Simulation summary

rhombohedral RaPbSe2 [R-3m, #166] by DD-r²SCANH => computed min. direct gap 2.542 eV